Task: estimate the r2SCAN result for Rb2CdSnO4 in I-4.
Answer: largest coupling of a shear thickness vibration 44.4 %